DFT results

| formula | symmetry | system | theory | result |
|---|---|---|---|---|
| Ti2CoCu intermetallic | Fm-3m, No. 225 | Ni substitutional on Cu (Ni_Cu), 1 in every 8 substituted | SG4 | electronic density of states near the Fermi level (within about 0.4 eV) 1.198 states/eV per atom |
| Cr2GaC MAX phase | P63/mmc | Zr substituting for Ga, 12.5% Zr | PBEsol | electronic density of states near the Fermi level (within about 0.4 eV) 0.841 states/eV per atom |
| Sr4Pd3Au5Sn2Ge6 | Fmm2 | - | r2SCAN | electronic density of states near the Fermi level (within about 0.4 eV) 0.435 states/eV per atom; E_mix (ref. Sr2Pd4SnGe3 and Sr2Au4SnGe3, both P-4m2) 1.967 meV per atom |
| VPt3 | Pm-3m | Ge substituting for V, 1 in 8 | r2SCAN | electronic density of states near the Fermi level (within about 0.4 eV) 0.831 states/eV per atom; spin polarization near the Fermi level 56.86 %; highest spin moment of any atom 1.794 μB |
| ZrTaW4 intermetallic | P6_3mc, No. 186 | - | HSE06 | electronic density of states near the Fermi level (within about 0.4 eV) 0.410 states/eV per atom; Hill shear modulus 103.2 GPa; VRH-averaged elastic modulus E 272.6 GPa; maximum zone-centre phonon frequency ω_max of the modelled cell 273.0 1/cm; Voigt-Reuss-Hill Poisson ratio ν_VRH 0.320; polycrystalline longitudinal sound velocity 5.000 km/s |
| RhCo2Ni9 intermetallic | P4/mmm, No. 123 | Pt substitutional on Rh (Pt_Rh), 1 in every 4 substituted | r2SCAN | electronic density of states near the Fermi level (within about 0.4 eV) 1.076 states/eV per atom; spin polarization near the Fermi level -71.00 %; net μ_spin per cell 46.66 μB; highest spin moment of any atom 2.061 μB |
| TiTaCo2 intermetallic | P4/mmm, No. 123 | neutral Ti-on-Ta antisite defect (Ti_Ta), supercell size: 32 atoms | r2SCAN | electronic density of states near the Fermi level (within about 0.4 eV) 0.768 states/eV per atom |
| HfWRuC (hafnium tungsten ruthenium carbide) | P-6m2, No. 187 | neutral interstitial W (W_i), supercell size: 32 atoms | r2SCAN | electronic density of states near the Fermi level (within about 0.4 eV) 0.511 states/eV per atom |